DFT results

Experiment gives FeTaO4 (P42/mnm) an ordered moment of 2.96 μB (for Fe, 77 K).
Q: What does SOGGA11-X give for FeTaO4 (iron(III) tantalate) [F222]?
A: The largest on-site spin moment is 4.263 Bohr magnetons.

Task: estimate the evGW@r²SCAN result for Ba4SbCl5 [Immm].
Answer: calculated bandgap energy 3.11 eV

Task: estimate the WC result for La3SbBiAs [C2/c].
Answer: E_f -1.27 eV per atom

Q: What does hybrid DFT (HSE06) give for CsK2OI [P4/mmm]?
A: The calculated bandgap energy is 1.63 eV.

Task: estimate the DFT (PBEsol) result for BaCaCdSe3 [Cmcm] (on the lattice of BaCaCdS3) (remark: without LO-TO splitting).
Answer: highest Γ-point phonon frequency 253 cm^-1

Q: What does DFT (PBEsol) give for Pt3AuAl8 [Pm-3m]?
A: The volume per atom is 17.3 Å^3/atom.

Task: estimate the hybrid DFT (HSE06) result for Ga4BP4Sb [R3m] (at 9 GPa).
Answer: calculated bandgap energy 0.00 eV

Task: estimate the DFT (PBEsol) result for BaCa2I6 [P-31m].
Answer: volume per atom 44.0 Å^3/atom

Q: What does MACE-MPA-0 (machine-learned potential) give for MnP-type nickel monosilicide [Pnma] (+1.5% uniaxial strain along [010])?
A: The E_strained − E_unstrained is 0.467 meV per atom and the uniaxial stress σ (positive in tension) is 0.816 GPa.

Q: What does DFT (r2SCAN) give for Si3C [Imm2]?
A: The lowest zone-center optical phonon frequency (negative if imaginary) is 75.48 cm^-1.

Task: estimate the PET-OMat-S (machine-learned potential) result for MgTlAsCl6 [P312].
Answer: lowest zone-center optical phonon frequency (negative if imaginary) 33.45 cm^-1

Q: What does DFT (r2SCAN) give for Cs2Rb2MgCd3P4 [Fmm2] (remark: doubtful)?
A: The average ε_∞ is 6.938 and the orientationally averaged refractive index in the long-wavelength limit is 2.634.

Task: estimate the PET-OMat-S (machine-learned potential) result for LiMoOsAl [F-43m] (+1.2% biaxial strain in the (001) plane) (remark: without LO-TO splitting).
Answer: highest Γ-point phonon frequency 460 cm^-1

Task: estimate the DFT (LDA) result for MgSnSb2 [I-42d].
Answer: volume per atom 33.2 Å^3/atom

Task: estimate the DFT (PBEsol) result for HfTa2Ru3 [P4/mmm] (remark: doubtful: the cell is unstable against strain in DFT).
Answer: c11 236.4 GPa, c12 292.9 GPa, c13 212.9 GPa, c33 327.4 GPa and c44 83.02 GPa

Task: estimate the PET-MAD-S 1.6 (machine-learned potential) result for Ge4Sn2S4TeSe [Cm] (-1.5% biaxial strain in the (001) plane) (remark: doubtful: it relaxed to a cell whose proportions differ from the given one's by over 8%).
Answer: volume per atom 24.1 Å^3/atom

Task: estimate the MACE-MPA-0 (machine-learned potential) result for YRh2GeAs [I4mm].
Answer: c44 29.39 GPa, Poisson's ratio from the Hill-averaged bulk and shear moduli 0.346, longitudinal sound velocity v_l (polycrystalline) 4.678 km/s, isotropic aggregate V_S 2.268 km/s and Debye temperature derived from elastic moduli 290.9 K

Task: estimate the DFT (PBEsol) result for BaAg2SiSe4 [I222] (remark: doubtful: the gap is so narrow that the bands may be inverted).
Answer: direction-averaged hole mass m_h (harmonic mean) 0.301 m_0

Task: estimate the DFT (PBEsol) result for SbGaSO6 [P312].
Answer: direction-averaged hole mass m_h (harmonic mean) 0.483 m_0, Voigt–Reuss–Hill shear modulus 53.17 GPa, VRH Young's modulus 144.1 GPa, c11 283.9 GPa and c12 179.7 GPa

Q: What does HSE12s give for BaLaO [P4/nmm]?
A: The volume per atom is 40.2 Å^3/atom.

Q: What does N12 give for RbHgAlF6 [P312]?
A: The lowest zone-center optical phonon frequency (negative if imaginary) is 54.47 cm^-1.

Task: estimate the hybrid DFT (HSE06) result for Cs4NaLi3Se4 [I-42m] (remark: doubtful: it includes the strain energy of another functional's geometry).
Answer: CsNaSe–CsLiSe mixing energy (P4/nmm endmembers as reference) 11.03 meV per atom

Task: estimate the HSE12 result for MoInO4 [I4_1md].
Answer: volume per atom 12.0 Å^3/atom

Task: estimate the HSEsol result for Pb4SSe3 [R3m].
Answer: calculated E_g (direct) 1.871 eV

Q: What does DFT (LDA) give for Ti3TeSe5 [P31m] (remark: doubtful: it includes the strain energy of another functional's geometry)?
A: The TiTe2–TiSe2 mixing energy (P-3m1 endmembers as reference) is 3.675 meV per atom.

Task: estimate the DFT (PBEsol) result for CaNiO2 [Cmcm].
Answer: E_f -1.91 eV per atom

Task: estimate the r²SCAN-L result for MgTa2Zr [P4mm].
Answer: calculated bandgap energy 0.00 eV

Task: estimate the r²SCAN+D3(BJ)-ATM+SOC result for TaNb3Au2 [Amm2].
Answer: electronic density of states near the Fermi level (within about 0.2 eV) 0.591 states/eV per atom

Q: What does DFT (PBEsol) give for Ir2RhAl3 [Cmmm] (+2% biaxial strain in the (001) plane)?
A: The electronic density of states near the Fermi level (within about 0.2 eV) is 0.381 states/eV per atom, the E_strained − E_unstrained is 12.48 meV per atom and the average of the two in-plane principal stresses (tension taken as positive) is 7.197 GPa.

Q: What does PET-OMAD-S (machine-learned potential) give for Ti2TaAl3 [Cmmm]?
A: The Voigt–Reuss–Hill shear modulus is 70.66 GPa, the VRH Young's modulus is 177.0 GPa, the Poisson's ratio from the Hill-averaged bulk and shear moduli is 0.253, the longitudinal sound velocity v_l (polycrystalline) is 5.854 km/s, the isotropic aggregate V_S is 3.369 km/s and the Debye temperature derived from elastic moduli is 443.0 K.

Task: estimate the DFT (r2SCAN) result for CsKH2I4 [I422].
Answer: E_f -0.99 eV per atom

Task: estimate the GAM result for Mg2GeSiN4 [I-4].
Answer: lowest zone-center optical phonon frequency (negative if imaginary) 270.6 cm^-1, average ε_∞ 4.559, orientationally averaged refractive index in the long-wavelength limit 2.135 and signed birefringence (n_ε − n_ω) 0.075